compound & system & functional & remark & result \\
\hline
an adlayer of atomic N on Si-terminated C54-TiSi2(111) & 1.36 nm² cell & RPBE//rev-vdW-DF2 & not checked against measurements; the surface itself rearranges & mean formation energy per adsorbate (17.6 per nm², against N2(g)) -0.70 eV; mean formation energy per adsorbate (20.6 per nm², against N2(g)) -0.67 eV \\
reaction MoCp(CO)2(NO)(g) + 5 H2O2(g) → Mo(s) + 6 CO2(g) + CO(g) + 15/2 H2(g) + 1/2 N2(g) & - & ωB97M(2) with measured sublimation enthalpies & the same calculation in ωB97M-V missed its lab check & reaction enthalpy at 298 K -16.07 eV \\
process H$_2$O$_2$ + GeH$_2$(GeH$_3$)$_2$ → H$_2$O + GeH$_2$(GeH$_3$)(OGeH$_3$) in the aqueous phase & undissociated molecules at 1 mol/L in pure water, no explicit solvent & ωB97M-V/SMD//B3LYP-D4 & checked against only a few measurements & Gibbs energy of reaction at 25 °C -341.5 kJ/mol; electronic energy of reaction -354.6 kJ/mol \\
decomposition of adsorbed SiBrCH3 to adsorbed SiCH3 and adsorbed Br on the silicon-terminated (10-11) face of hexagonal MoSi2 & - & optB88-vdW//rev-vdW-DF2 & the same calculation in rev-vdW-DF2 missed its lab check; the surface itself rearranges; no saddle, as the path falls straight to the products & energy of the proposed path's top above the adsorbed reactant 0.04 eV \\